Simulation summary

La3Au2Ga9 (Immm) by r²SCAN => ε_1 at 633 nm -2.6, Im(ε) at 633 nm 29